Calculations on CoNiO2 (R-3m) (+1.2% biaxial strain in the (11-20) plane) with SevenNet-l3i5 (machine-learned potential) (remark: doubtful: it relaxed to a cell whose proportions differ from the given one's by over 8%) yield an average volume per atom of 9.9 A^3/atom. With rSCAN, we obtain for ZrTiN2 (P-6m2) a density of states within about 0.2 eV of the Fermi energy of 0.276 states/eV per atom and a Fermi-surface average of vF of 4.177 10⁵ m/s. With PBEsol, we obtain for NiAl2 (I4/mmm) ([001], [100] shear strain component = +2.25%) a calculated energy band gap of 0.00 eV. With rigid-ion Morse (force field), we obtain for GeTiO4 (P-3m1) (ordered P-3m1 structure with 62% unlike-atom pairs) an average volume per atom of 22.0 A^3/atom. With MACE-MPA-0 (machine-learned potential), we obtain for ordered Si0.25Ge0.75 (P-6m2) an average volume per atom of 22.7 A^3/atom. Calculations on Cd7MgSe8 (P3m1) with r²SCAN yield a ρ of 5.238 g/cc, a mean distance to the closest neighbouring atom of 2.641 Å, a cell parameter a of 4.328 Å, a cell parameter along the c axis of 28.20 Å and a mean distance between the magnesium site and the 4 closest atoms of 2.598 Å. Calculations on Cs4BiSbCl12 (P-3m1) with MACE-MPA-0 (machine-learned potential) yield a formation energy of -1.54 eV/atom. With PBEsol, we obtain for Si2N2O (Cmc21) (-0.8% biaxial strain in the (001) plane) a maximum first-shell bond length around oxygen of 1.630 Å and an ε⊥ (normal to the (001) plane) of 0.186 %. Calculations on Ti5Mo2C3N4 (Cm) ((001)-plane biaxial strain: -1.5%) with MACE-MPA-0 (machine-learned potential) yield an elastic strain energy of 9.048 meV/atom and an avg. in-plane stress (+ = tension) of -10.03 GPa. Calculations on NbWTe4 (P-6m2) with rVV10 yield a density of states within about 0.2 eV of the Fermi energy of 0.581 states/eV per atom, a Voigt–Reuss–Hill shear modulus of 23.40 GPa, a VRH Young's modulus of 58.55 GPa, an elastic stiffness constant C11 of 102.9 GPa, an elastic stiffness constant C12 of 31.35 GPa and an elastic stiffness constant C13 of 16.69 GPa. With EAM (force field), we obtain for Fe5Ni (Cmmm) (-0.5% uniaxial strain along [100]) an average volume per atom of 11.5 A^3/atom. With PBEsol, we obtain for ordered W0.8Mo0.2N (P-6m2) ((0001)-plane biaxial strain: -1.6%) an avg. in-plane stress (+ = tension) of -11.74 GPa.